Computed values

## InYAl₂N₄ (space group P3m1)
PBE results
C13: 92.41 GPa
C33: 271.1 GPa
C44: 23.64 GPa
Hill-averaged Poisson ratio: 0.353
longitudinal sound velocity v_l (polycrystalline): 6.516 km/s
transverse sound velocity v_t of the polycrystalline aggregate: 3.103 km/s

## GeSi₃O₈ (space group C2/m), -0.8% (001) biaxial strain
rigid-ion Morse (force field) results
lowest q = 0 optical phonon frequency ν_opt (minus sign if imaginary): 208.3 cm⁻¹

## NaCu2 (space group Fd-3m)
optB88-vdW results
remark: without LO-TO splitting
ω_max(Γ): 260 cm⁻¹

## α-MnS (space group Fm-3m), -2.4% biaxial strain in the (001) plane
PBE results
remark: not the ground state
electronic DOS in a window of about ±0.2 eV centered on the Fermi energy: 0.538 states/eV per atom
mean Fermi velocity ⟨v_F⟩: 5.605 10⁵ m/s
spin polarization P close to the Fermi level: -9.07 %
maximum local spin moment: 3.916 Bohr magnetons
energy relative to the unstrained structure: 8.037 meV per atom
⟨σ_∥⟩ (tension positive): -3.796 GPa
measured: unstrained MnS (α, Fm-3m): ordered moment 5 μB (for Mn, 4.2 K)